First-principles data

NbOI$_{2}$-type TiOF$_{2}$ monolayer, optimized after seeding polar displacements by r2SCAN (remark: the same calculation in r2SCAN+rVV10 missed its lab check; the polar form is unstable; another form is lower than the polar one) => ferroelectric displacement of the metal cations along the M–O chain axis 0.191 Å